According to HSE06-D3//r2SCAN+rVV10, CF adsorbate on a hydroxylated monoclinic HfO2(-111) surface with terminal and bridging OH coverages of 2.3 and 2.3 per nm², respectively (coverage 0.76 per nm², reacted: split into CO (with O from the surface, on Hf) and F (on Hf), 1 C-F bond opened) (remark: not checked against measurements; other products may be lower) has a reactive adsorption energy from the gas (negative if exothermic) of -3.89 eV.

At the r2SCAN+rVV10 level, ZrCl4 adsorbed on bare rutile TiO2(110) (coverage 0.87 per nm², reacted: split into ZrCl3 (on O and Ti) and Cl (on Ti), 1 Zr-Cl bond opened) (remark: not checked against measurements; depends on the slab's thickness; other products may be lower) shows a reactive adsorption energy from the gas (negative if exothermic) of -3.08 eV.